Q: What does AM05 give for orthorhombic Ga4Au2YCa [Amm2, orthorhombic] (remark: doubtful: it includes the strain energy of another functional's geometry)?
A: The formation energy is -0.67 eV atom⁻¹.

Task: estimate the PBEsol result for triclinic Bi3InAlGa3Sb2 [P1, triclinic].
Answer: formation energy 0.00 eV atom⁻¹